Formula & System & Method & Remark & Log10 of the zero-point-corrected forward rate per second (at 125 °C) & Log10 of the zero-point-corrected forward rate per second (at 400 °C) \\
\hline
a regular O atom near the interface of SiO2 on Si(110) & 0.7 Å into the amorphous SiO2 from interface 1, total charge +1, reaction: H in a bond of the channel → H on the interface's O & HSE06 + transition-state theory with a kT/h prefactor & one path at one site in one model; the reactants have a lower arrangement; not checked against measurements & -3.3 & 3.6 \\